DFT results

crystal  symmetry  case  method  result
δ-WN  P-6m2  Al substituting for W, 1 in 18  r2SCAN  N(E) within ~0.4 eV of E$_F$ 0.472 states/eV per atom
O$_4$WZn$_2$  No. 15  S$_\text{O}$ defect (3-fold site), 1 in 16  r2SCAN  a 8.024 Å; unit-cell edge length b 11.15 Å; lattice parameter c 4.881 Å; average bond length at the dopant site (3 nearest neighbors) 2.336 Å; change in average atomic volume 5.224 %
Pt$_2$Sb$_3$Sn  No. 6  V$_\text{Pt}^{0}$ defect (next to 4 Sb and 2 Sn), 24-atom cell  r2SCAN  N(E) within ~0.4 eV of E$_F$ 0.336 states/eV per atom
Cr2Rh3  I4/mmm  neutral He interstitial, 25-atom cell  r2SCAN  N(E) within ~0.4 eV of E$_F$ 0.941 states/eV per atom